Simulation summary

GGA-PBEsol predicts that Nb2TaTi3GeSi2 (space group Ima2) has a volume of 15.7 Å³ per atom.

GGA-PBEsol gives YNi2Ga (space group P63/mmc) (-3% biaxial strain in the (0001) plane) a density of states within about 0.2 eV of the Fermi level of 0.578 states/eV per atom, an energy relative to the unstrained cell of 25.71 meV/atom and a mean in-plane stress, positive in tension of -8.483 GPa.

HSE gives the iron boride Fe3B (space group Pnma) (uniaxial [001] strain of +0.5%) a net moment of 1.98 μB per atom.

r²SCAN gives TaZnPd6 (space group P-6m2) a density of 12.33 g/cm³, a mean distance to the nearest neighbour of 2.728 Å, a lattice constant a of 5.573 Å, a lattice constant c of 4.429 Å and a mean distance from the Zn site to its 12 nearest neighbours of 2.756 Å.